Calculated properties

crystal  space group  system  theory  remark  result
Al(CH3)3F(ads) → Al(CH3)2F(ads) + CH3(ads) on Ru(0001)  -  -  harmonic transition-state theory on optB88-vdW//rev-vdW-DF2  the same calculation in rev-vdW-DF2 missed its lab check on barriers; a bond is so stretched that an adsorbate may be little more than its pieces; a pose with a barely broken bond is lower; a reactant or product has no intact minimum  log10 kf(200 °C) in s⁻¹ 11.7; log10 kf(300 °C) in s⁻¹ 11.8; log10 kf(400 °C) in s⁻¹ 11.8
diamond cubic Si  Fd-3m  N on Si's site next to interstitial C, charge -1  r2SCAN  such values missed their lab check; one k-point can split like atoms by about 0.3 eV; the frozen core may make Si's shifts 10 to 20% too large  initial-state Si 2p core-level binding energy shift relative to the pristine crystal for an atom 4.8 Å from the defect center -0.37 eV; mean initial-state Si 2p binding energy shift of 2 atoms at 5.0 Å from the defect centre, relative to the pristine crystal -0.32 eV
amorphous In-Ga-Zn-O (In:Ga:Zn = 2:2:1)  -  Ga atom (bonded to 4 O at 1.81 to 1.87 Å) (the higher in coupling of 2 such), no defects, quench #8  r2SCAN  such values missed their lab check; a learned potential made the glass  NQCC C_Q for Ga-71 17.0 MHz; asymmetry parameter η of the electric field gradient tensor 0.34
amorphous SiO2  -  one Kr atom, at one cell's bottleneck, in a ring of 9 Si and 9 O atoms, centred 2.18 Å from the nearest atom of the undisturbed glass, closest contact Kr to O 2.70 Å  transition-state theory on r2SCAN+rVV10  not checked against measurements; a learned potential made the glass; may hold only below about 10^5 Pa; uncertain by an order of magnitude or more  log₁₀ gas permeability in mol·m/(m²·s·Pa), that cell, dilute limit, 25 °C -42.2
amorphous oxide of Ga and Zn in the atomic ratio 1:2  -  Zn atom (neighbours O at 1.85, 1.87 and 2.05 Å; H at 1.81 Å; nearest metal Zn at 2.91 Å; 1.81 Å from the defect) at interstitial H (charge 0; as H on metal; nearest metals Zn at 1.8 Å, Zn at 1.8 Å, Zn at 2.0 Å, Zn at 2.6 Å and Ga at 2.8 Å)  HSE06 on r2SCAN geometries  a learned potential made the glass; the structure isn't a minimum in HSE06; the isotropic part lacks core polarization; this form is never the stable one in HSE06  a_iso(⁶⁷Zn) -39.3 MHz; zinc-67 principal hyperfine parameter A of smallest magnitude -26.7 MHz; zinc-67 principal hyperfine parameter A of intermediate magnitude -40.2 MHz; ⁶⁷Zn hyperfine tensor eigenvalue of greatest magnitude -51.0 MHz
Bi ad-cluster of 3 atoms on Cu(100)  -  lowest-energy structure found, unreacted with the surface  r2SCAN+rVV10  this method missed its lab check  Eb/n relative to isolated adatoms (positive = attractive) 0.08 eV; energy to remove one atom from the cluster as an isolated adatom 0.04 eV; Eb/n relative to isolated gas-phase atoms (positive = bound) 3.46 eV
clean (110) surface of molybdenum  -  reaction Ru(EtCp)2 → C14H17Ru* + H* (by C-H scission; Ru(EtCp)2 = bis(ethylcyclopentadienyl)ruthenium) at a full inhibitor layer of butylphosphonic acid (bound by BuPO3H2 → PC4H10O3* + ½ H2; 5.9 per nm²), 10 Pa gas pressure, 1.54 nm² cell  transition-state theory on r2SCAN+rVV10  not checked against measurements; a surface atom is drawn up, over an unknown barrier; an inhibitor lifts off the surface, over an unknown barrier; from a constrained structure, not a true saddle; includes a rearrangement of the surface; its electronic state is in doubt; the final products' energy is unknown; the inhibitors move aside, over an unknown barrier; with estimated vibrations  log10 of the net turnover frequency in s⁻¹ at 150 °C, neglecting competing reactions -104.6; log10 of the net turnover frequency in s⁻¹ at 250 °C, neglecting competing reactions -84.9; log10 of the net turnover frequency in s⁻¹ at 350 °C, neglecting competing reactions -71.5
non-crystalline Si3N4  -  one H2 molecule, at rest in the lowest-energy site of one cell, centered 2.68 Å from the nearest atom of the pristine glass, shortest contact H–N 2.50 Å  r2SCAN+rVV10  a learned potential made the glass; for the intact gas, which may also react with the glass  harmonic vibrational frequency of the guest's highest mode with the glass atoms frozen 4340 cm^-1; harmonic wavenumber ν̃ of the 2nd highest guest mode in a rigid glass matrix 520 cm^-1; guest harm. vib. freq. (3rd highest, glass fixed) 490 cm^-1; rigid-host harmonic frequency ω of guest mode 4 (in descending order of frequency) 420 cm^-1; rigid-host harmonic frequency ω of guest mode 5 (in descending order of frequency) 390 cm^-1; rigid-host harmonic frequency ω of guest mode 6 (in descending order of frequency) 370 cm^-1